Calculated properties

According to DFT-HSE06, YSc₂InAs in No. 123 has a density of states within about 0.2 eV of the Fermi level of 0.386 states/eV per atom. According to DFT-r2SCAN, Mn₆Si₃Ge in No. 160 has a density of states within about 0.2 eV of the Fermi level of 0.573 states/eV per atom, a spin polarisation near the Fermi level of -1.02 % and a largest spin moment on one atom of 1.936 μB.